We ran r²SCAN on chalcopyrite zinc germanium diphosphide and found that its magnetic moment per atom is 0.0 μB/atom.

We ran revTPSS on Ta<sub>3</sub>Pt (P4/nmm) and found that its magnetic moment per atom is 0.0 μB/atom.

We ran r²SCAN on CoBeSi (Pnma) and found that its magnetic moment per atom is 0.0 μB/atom.

We ran HSE06+D3 on SrCu<sub>2</sub>GeS<sub>4</sub> (I-42m) and found that its magnetic moment per atom is 0.0 μB/atom.